At the RPBE on r2SCAN geometries level, Pt on Pd's site in amorphous Pd78Cu6Si16 (mean over sites) (remark: not checked against measurements; a learned potential made the glass; some hops end in hardly any well; sites were chosen for an easy hop of the host's atom) shows a jump barrier into an adjacent palladium vacancy of 0.39 eV. At the RPBE on r2SCAN geometries level, tungsten in place of an palladium atom in amorphous Pd80Si20 (mean over sites) (remark: not checked against measurements; a learned potential made the glass; sites were chosen for an easy hop of the host's atom) shows a jump barrier into an adjacent palladium vacancy of 0.52 eV.